| Crystal | Case | Functional | Remark | ΔBE(O 1s) relative to the O mean in the defect-free film [eV] |
|---|---|---|---|---|
| reduced-density amorphous InGaZnO₄ (ρ = 4.75 g cm⁻³) | O atom (of a hydroxyl; neighbours In at 2.23 Å (which has 5 O), In at 2.26 Å (5 O), Zn at 2.37 Å (4 O); H at 0.966 Å; 0.97 Å from the defect) at interstitial H (charge +1; as a hydroxyl; nearest metals In at 2.7 Å, In at 2.8 Å, Zn at 2.9 Å, In at 3.2 Å and In at 3.6 Å) | r²SCAN ΔSCF | a learned potential made the glass; includes a lasting rearrangement of the glass; without the cell's charged background, about 0.2 eV higher per unit of positive charge | 1.92 |